[DFT (r2SCAN)] TiBe12 (space group I4/mmm), (100) surface: surface formation energy = 2.45 J/m2
[r2SCAN+rVV10] Ag₃PTe₄ (space group I-42m), nonmagnetic calculation: ΔHf = 0.05 eV per atom
[DFT (r2SCAN)] PbAs₂O₄ (space group P2₁/c): shear elastic modulus = 12 GPa, modulus of elasticity in tension = 30 GPa
[r2SCAN+rVV10] AgMg₂AlS₄ (space group I-42m): atomic volume = 21.7 A^3/atom